1. hydroxylated wurtzite ZnO(0001) (5.6 bridging OH/nm²), surface Zn atom (bonded to 3 O, and to O of the adsorbate; 1.4 Å below the adsorbate-free surface's top heavy atom) beside the adsorbed product of the step O-H* + MoO2Cl2 → O-MoO2Cl* + HCl, coverage 0.92 per nm²: PBEsol ΔSCF on r2SCAN+rVV10 geometries (remark: its lab check passed, but had no case like this; the slab has an unscreened polarization field; the slab's own field lowers the top's lines by roughly 0.2 eV against the substrate's; the product may have lower forms) Zn 2p3/2 core-level shift with respect to the substrate line 0.22 eV
2. a-InGaZnO<sub>4</sub> with OH coverage of 6.9 nm⁻², surface Zn atom (bonded to 4 O; 1.9 Å below the adsorbate-free surface's top heavy atom) beside reacted SiCl4 (split into Cl3Si (on O) and Cl (on Ga)), coverage 0.86 per nm²: HSE06 ΔSCF on r2SCAN+rVV10 geometries (remark: its lab check passed, but had no case like this; one small patch, and a learned potential made the glass; the surface is metastable, as it has a lower form; other products may be lower) Zn 2p3/2 core-level shift with respect to the substrate line 0.29 eV